PBEsol gives Al2B4N5P in Cm a DOS near EF (about ±0.4 eV) of 0.090 states/eV per atom.
LAK predicts that Se3Te in Fmmm has a DOS near EF (about ±0.4 eV) of 0.445 states/eV per atom.
r2SCAN gives Ruddlesden–Popper SRO327 in I4/mmm a DOS near EF (about ±0.4 eV) of 0.237 states/eV per atom, a spin polarization ratio near the Fermi energy of -73.66 % and a highest spin moment of any atom of 1.481 μB.
LDA gives ordered ReS0.75Te1.25 in P3m1 a DOS near EF (about ±0.4 eV) of 0.682 states/eV per atom.
rev-vdW-DF2 predicts that Ge3Ga2Te6 in R3m (+1% biaxial strain in the (0001) plane) has a DOS near EF (about ±0.4 eV) of 0.330 states/eV per atom, a strain energy per atom of 1.251 meV/atom and a ⟨σ∥⟩ (tension positive) of 0.789 GPa.
PBEsol gives CuIn5O8 in F-43m (+1% uniaxial strain along [001]) a DOS near EF (about ±0.4 eV) of 0.216 states/eV per atom.
PBE gives PdSe2 in Pa-3 (-0.8% biaxial strain in the (111) plane) a DOS near EF (about ±0.4 eV) of 0.565 states/eV per atom, a strain energy per atom of 0.985 meV/atom and a ⟨σ∥⟩ (tension positive) of -0.867 GPa.
revPBE gives InB5As6 in Amm2 a DOS near EF (about ±0.4 eV) of 0.092 states/eV per atom.
revPBE gives aluminium in Fmmm a DOS near EF (about ±0.4 eV) of 0.393 states/eV per atom.
GFN1-xTB (tight binding) gives NbS7SeW3 in Pm (-1.5% strain applied along the [010] axis) a DOS near EF (about ±0.4 eV) of 0.324 states/eV per atom, a strain energy per atom of 1.943 meV/atom and an axial stress under uniaxial loading (tensile positive) of -2.639 GPa.
PBE+D3(BJ) predicts that Ge2InTaTe8 in Cm has a DOS near EF (about ±0.4 eV) of 0.330 states/eV per atom.
r²SCAN+D3(BJ) gives CuInO in C2/c (under an applied pressure of 2.5 GPa) a DOS near EF (about ±0.4 eV) of 0.179 states/eV per atom.
LDA gives CdO3Sn2 in P4/nmm a DOS near EF (about ±0.4 eV) of 0.208 states/eV per atom.
PBEsol gives disilicon carbide in Fd-3m a DOS near EF (about ±0.4 eV) of 0.264 states/eV per atom, a Hill-averaged shear modulus GH of 53.84 GPa, a VRH Young's modulus of 140.7 GPa, a C11 of 187.5 GPa, a C12 of 88.50 GPa and a C44 of 56.94 GPa.
PBEsol predicts that ordered Mg0.5Cd0.5SnO2 in P3m1 has a DOS near EF (about ±0.4 eV) of 0.173 states/eV per atom.
PBE gives O4VW in P2/m (-0.75% strain applied along the [001] axis) a DOS near EF (about ±0.4 eV) of 0.472 states/eV per atom, a highest spin moment of any atom of 1.308 μB, a strain energy per atom of 0.366 meV/atom and an axial stress under uniaxial loading (tensile positive) of -1.351 GPa.